First-principles data

Calculations on AgGaCl3Br [P1] (-1% uniaxial strain along [100]) with DFT (PBEsol) yield an elastic strain energy of 0.037 meV/atom and a uniaxial stress (+ tensile, − compressive) of -0.037 GPa.
With SevenNet-l3i5 (machine-learned potential), we obtain for HoCo₃B₂ [P6/mmm, No. 191] (uniaxial ε_[112̄0] = +3%, ε⊥ = 0) an elastic strain energy of 9.518 meV/atom and a uniaxial stress (+ tensile, − compressive) of 9.093 GPa.
Calculations on Ag₂Al₂STeSe₂ [C2, No. 5] (-1% (001) biaxial strain) with DFT (PBEsol) yield an elastic strain energy of 1.121 meV/atom and an average in-plane stress (tensile positive) of -0.735 GPa.
Calculations on vacancy-ordered double perovskite Rb₂SnBr₆ (+0.75% (001) biaxial strain) with r2SCAN meta-GGA yield an elastic strain energy of 0.176 meV/atom and an average in-plane stress (tensile positive) of 0.134 GPa.
Calculations on CdSe [P42/mnm] (+2.4% shear strain between [110] and [001]) with WC yield an elastic strain energy of 0.488 meV/atom and a σ_shear of 0.215 GPa.
With MACE-MPA-0 (machine-learned potential), we obtain for two-layer pseudowollastonite (CaSiO3) [C2/c] (+1% biaxial strain in the (001) plane) an elastic strain energy of 0.886 meV/atom and an average in-plane stress (tensile positive) of 1.017 GPa.
With PET-OMat-S (machine-learned potential), we obtain for CdZnHg₂STe₃ [Amm2, No. 38] (-2.4% (001) biaxial strain) an elastic strain energy of 5.003 meV/atom and an average in-plane stress (tensile positive) of -1.060 GPa.
Calculations on wurtzite AlP (+0.8% (0001) biaxial strain) with AM05 yield an elastic strain energy of 1.518 meV/atom and an average in-plane stress (tensile positive) of 1.473 GPa.